- Mg3Zn2O5 (C2/m): rigid-ion Morse (force field) B0 176 GPa
- tetragonal CuNi3Zn4 (I4/mmm): DFT (PBEsol) mean density of states in a window of roughly ±0.4 eV centred on EF 0.375 states/eV per atom, energy of mixing ΔE_mix (reference states: CuZn and NiZn, both in space group P4/mmm) 2.360 meV atom⁻¹